Calculated properties

HfMnNi6 (#194)
functional: r2SCAN
mean Bader basin volume (Hf): 11.9 Å³
mean Bader basin volume (Mn): 10.4 Å³
mean Bader basin volume (Ni): 12.2 Å³

Ag2Mg (#139)
functional: r2SCAN
mean Bader basin volume (Mg): 6.2 Å³
mean Bader basin volume (Ag): 23.4 Å³